First-principles data

We ran r2SCAN on MoPdSi [Pnma, no. 62] and found that its K0 is 227 GPa.
We ran PET-OMat-S (machine-learned potential) on Ta7Ge [Pm-3, no. 200] (in the unit cell of V7Ge) and found that its K0 is 560 GPa.
When Mg3ScTe4 [Cmmm, no. 65] is calculated with PET-OMat-S (machine-learned potential), the K0 is 46 GPa.
We ran GFN1-xTB (tight binding) on Pb4CdSeTe4 [I4/mmm, no. 139] and found that its K0 is 82 GPa.
When Pt5CdSi [P4/mmm, no. 123] is calculated with SG4, the K0 is 228 GPa.
We ran SevenNet-0 (machine-learned potential) on Ba2RuZnO6 [Fm-3m, no. 225] (remark: not the ground state) and found that its K0 is 119 GPa.
When BAl4N2P3 [I-4m2, no. 119] is calculated with MACE-MPA-0 (machine-learned potential), the K0 is 119 GPa.
When PdAu2In4 [R-3m] is calculated with SevenNet-l3i5 (machine-learned potential), the K0 is 68 GPa.
When W3GaC2 [P63/mmc] is calculated with PET-OMat-S (machine-learned potential), the K0 is 223 GPa.
When Rb4HfO4 [I-42m, no. 121] is calculated with SevenNet-0+D3(BJ) (machine-learned potential), the K0 is 12 GPa.
When Ti6N6TeS2 [P-31m] is calculated with HSE06, the K0 is 172 GPa.
We ran PET-MAD-S 1.6+D3(BJ) (machine-learned potential) on Te2AsPCl2 [Cm] and found that its K0 is 18 GPa.
We ran PET-OMat-S (machine-learned potential) on Hf3Nb3Ir2 [Pmm2] and found that its K0 is 180 GPa.
We ran PBEsol on Hf2FeCd [P4/mmm, no. 123] and found that its K0 is 123 GPa.
When Al3Te2Se2 [C2/m, no. 12] (in the unit cell of Sc3Te2Se2) is calculated with r2SCAN, the K0 is 30 GPa.
We ran PET-MAD-S 1.6 (machine-learned potential) on Ag2SiTe3 [Imm2] and found that its K0 is 45 GPa.
We ran PET-OMat-S (machine-learned potential) on Ag2Co5Cu [Cmmm] and found that its K0 is 153 GPa.
We ran PBEsol on LaAu4Al3 [P4/mmm, no. 123] (in the unit cell of LaAu4Ga3) and found that its K0 is 105 GPa.
We ran PET-OMat-S (machine-learned potential) on Na2FeH4 [I4/mmm] and found that its K0 is 46 GPa.
We ran PET-OMat-S (machine-learned potential) on Mn5CoZn4 [P4/mmm, no. 123] (remark: doubtful: it relaxed to a cell whose proportions differ from the given one's by over 8%) and found that its K0 is 95 GPa.
We ran MACE-MPA-0 (machine-learned potential) on Sr2ScCuO6 [Fm-3m, no. 225] and found that its K0 is 126 GPa.
We ran PET-OMat-S (machine-learned potential) on RbTaBr3 [P63/mmc, no. 194] and found that its K0 is 16 GPa.
When BaNbO3 [Pm-3m, no. 221] (pressure: 12 GPa) is calculated with r2SCAN, the K0 is 237 GPa.
When Ag2CdSnSe2Te2 [Ama2, no. 40] is calculated with PET-OMat-S (machine-learned potential), the K0 is 36 GPa.